Task: estimate the B3LYP-D4/C-PCM with no outer waters result for [V(C6H5O7)(H2O)3] dissolved in water (octahedral, triplet, ligand bound by 1 alcohol O and 2 carboxyl O, protonated at carboxyl O; ligand, in any protonation state: citrate).
Answer: O-H bond length of the most positive H 0.972 Å, zero-point energy 506.5 kJ/mol and coordination number of V 6